| formula | system | theory | remark | solution energy, taking up monoclinic TaON and giving off monoclinic ZrO2 [eV per Ta] | doping-induced change in the vacuum level difference (dopant-side surface minus opposite surface) [eV] |
|---|---|---|---|---|---|
| unsupported 6-cation-layer (100) slab cleaved from ferroelectric o-ZrO2 (Pca21) | polar axis c, 1×2 cell, bare, doped with 1 Ta for Zr and 1 N for O per 51 Å² cell, dopants in the second cation layer | r²SCAN on r²SCAN+rVV10 geometries | not checked against measurements; the doped film is only metastable | 0.340 | -0.07 |